Computed values

Chemical (antisite) disorder in CaSi [Cmcm, #63] (degree of long-range order η = 0.75, 1 for perfect order, 0 for a random alloy) was studied in DFT (PBEsol) (remark: the lattice partly rebuilt itself on relaxing; a cell changed shape, which a film might not allow), where its root-mean-square displacement of the atoms from their lattice sites equals 0.85 Å and its largest principal strain against the perfect crystal at equal volume (in any cell, uncertain by up to 2 points) equals 3.2 %.
Within DFT (PBEsol), random substitution of aluminum by tungsten in NiAl [Pm-3m, #221] (concentration 12% on the aluminum sublattice, 6.1 per 100 sites overall) is found to have a root-mean-square displacement of the atoms from their lattice sites of 0.08 Å and a largest principal strain against the perfect crystal at equal volume (in any cell, uncertain by up to 2 points) of 1.7 %.